Relaxed structures from a DFT study of Al on Sn's site next to F on O's site in SnO2 (P42/mnm)

They can include metastable forms, forms that only their symmetry keeps from distorting, and reference structures, such as a clean host or a free molecule. Many lattices were held, and may come from another functional. Learned potentials proposed many of the starting structures, and made any amorphous part.

A supercell with the defect (1 Al, 1 F, 79 O and 39 Sn atoms, charge +1, net moment 1 μB), relaxed in HSE06:
120
Lattice="9.5191 -4.7596 -6.4013 -4.7596 -9.5191 6.4013 -9.5191 4.7596 -6.4013" pbc="T T T"
O 0.926 -0.925 -11.256
O 1.45 -3.307 -9.599
O -1.441 -1.421 -9.616
Sn 0.085 -0.082 -9.59
O -3.253 1.439 -9.639
O -3.851 -5.686 -7.994
O -0.924 -3.833 -7.998
O 3.863 -3.843 -8.001
Sn -2.375 -2.372 -8.002
Sn 2.393 -2.411 -7.995
O -3.825 -0.914 -8.003
O 0.947 -0.947 -7.974
O -5.665 0.933 -8.014
O -3.427 -8.15 -6.382
O -1.498 -6.244 -6.402
O 3.302 -6.223 -6.401
Sn -0.017 -4.774 -6.4
Sn 4.767 -4.775 -6.401
Sn -4.753 -4.743 -6.402
O -3.299 -3.29 -6.4
O 1.472 -3.335 -6.399
O 6.236 -3.293 -6.411
O -6.22 -1.45 -6.402
O -1.453 -1.451 -6.4
Sn -4.756 0.01 -6.404
O -8.047 1.438 -6.401
O -3.27 1.45 -6.405
Al -9.344 4.583 -6.368
O -5.633 -8.642 -4.976
O -0.941 -8.614 -4.82
O 3.838 -8.596 -4.798
Sn -2.42 -7.176 -4.825
Sn -7.205 -7.06 -4.817
Sn 2.371 -7.142 -4.801
Sn 7.188 -7.108 -4.822
O -3.849 -5.684 -4.809
O 0.905 -5.69 -4.801
O 5.709 -5.67 -4.807
O -5.686 -3.835 -4.803
O -0.926 -3.835 -4.803
O 3.864 -3.838 -4.8
Sn -7.145 -2.375 -4.8
Sn -2.375 -2.373 -4.797
Sn 2.393 -2.408 -4.806
O -8.611 -0.931 -4.793
O -3.824 -0.913 -4.801
O 0.946 -0.946 -4.831
O -5.661 0.925 -4.791
Sn -7.137 2.367 -4.799
O -1.472 -10.974 -3.198
Sn -0.027 -9.501 -3.215
Sn 4.775 -9.497 -3.196
O -3.347 -8.064 -3.219
O 1.448 -8.061 -3.201
O 6.24 -8.037 -3.212
O -6.187 -6.241 -3.239
O -1.489 -6.228 -3.22
O 3.301 -6.217 -3.205
Sn -0.018 -4.769 -3.203
Sn 4.77 -4.769 -3.201
Sn -9.546 -4.741 -3.186
Sn -4.74 -4.734 -3.206
O -8.072 -3.301 -3.199
O -3.277 -3.273 -3.182
O 1.441 -3.291 -3.197
O -11.01 -1.474 -3.173
O -6.215 -1.461 -3.196
O -1.434 -1.425 -3.188
Sn 0.085 -0.082 -3.217
Sn -9.537 -0.016 -3.194
Sn -4.746 -0.013 -3.199
O -3.265 1.447 -3.172
Sn 2.304 -11.813 -1.599
O 0.877 -10.397 -1.594
O -5.654 -8.616 -1.636
O -0.961 -8.582 -1.616
O 3.834 -8.592 -1.6
Sn -7.11 -7.148 -1.612
Sn -2.399 -7.118 -1.604
Sn 2.373 -7.133 -1.601
O -8.585 -5.694 -1.618
O -3.843 -5.666 -1.602
O 0.907 -5.688 -1.607
O -10.468 -3.857 -1.577
O -5.683 -3.839 -1.604
O -0.911 -3.825 -1.594
Sn -11.953 -2.425 -1.568
Sn -7.146 -2.383 -1.599
Sn 2.369 -2.377 -1.594
Sn -2.324 -2.334 -1.571
O -8.614 -0.934 -1.595
O -3.809 -0.911 -1.592
O 0.89 -0.888 -1.522
O -1.449 -10.988 0.001
O 3.296 -10.978 -0.01
Sn -4.764 -9.508 -0.001
Sn -0.059 -9.47 0.001
O 1.442 -8.054 0
O -3.312 -8.049 0.002
O -10.963 -6.24 0
O -6.194 -6.228 -0.002
O -1.469 -6.21 0.002
Sn -9.504 -4.788 0
Sn 0.003 -4.766 0.002
Sn -4.752 -4.735 0
O -8.061 -3.314 0
O -3.27 -3.269 -0.001
O -1.358 -1.347 0.019
O 0.879 -10.404 1.595
O -5.656 -8.616 1.637
O -0.959 -8.582 1.616
Sn -7.113 -7.148 1.605
Sn -2.398 -7.118 1.609
O -8.586 -5.693 1.615
O -3.843 -5.666 1.604
O -0.913 -3.834 1.602
O -1.486 -10.963 3.204
O -3.344 -8.071 3.218
O -6.198 -6.233 3.23
F -5.673 -8.605 4.85
